Simulation summary

1. FeF4 (P212121): r²SCAN+U effective mass of electrons 10.00 m0
2. SrMg2Au3 (Cmcm): r²SCAN real part ε1 of the complex permittivity for 633 nm light -10, imaginary part of the dielectric constant at a wavelength of 633 nm 14
3. Bi3TiTaO9 (P2_1): r²SCAN energy above hull (E_hull) 0.0 meV per atom, cohesive energy Ec 5.45 eV/atom, ρ 8.91 g cm⁻³, DFT+SOC formation energy -2.128 eV/atom
4. AgPdBr4 (C2/c): r²SCAN+rVV10 effective mass of electrons along the crystallographic b axis 1.2 m0, electron effective mass in a direction tilted 3 degrees from the c axis 3.5 m0, me* at 3° from the (100) plane normal 13 m0